DFT results

Crystal	Symmetry	Case	Theory	Density of states within about 0.2 eV of the Fermi level [states/eV per atom]
WMoC	P21/c	(001) surface, 12.1 Å film	PBE	0.576